DFT results

The B primary knock-on atom (PKA) in BN (space group F-43m) (PKA coordinated by 4 N, 184-atom supercell, 0 K, recoil direction [-1 -0.72 0.65], 11° from the direction to a bonded neighbor, impact parameter 0.3 Å with the N atom 1.5 Å ahead, single trajectory, PKA energy 35.7 eV) was studied in r²SCAN molecular dynamics, where its PE at 2.23 fs, referenced to the perfect lattice equals 8.83 eV, its PE at 3.15 fs, referenced to the perfect lattice equals 18.65 eV, its PE at 4.73 fs, referenced to the perfect lattice equals 15.32 eV, its PE at 6.76 fs, referenced to the perfect lattice equals 10.02 eV, its PE at 10.13 fs, referenced to the perfect lattice equals 17.93 eV and its PE at 15.3 fs, referenced to the perfect lattice equals 26.73 eV.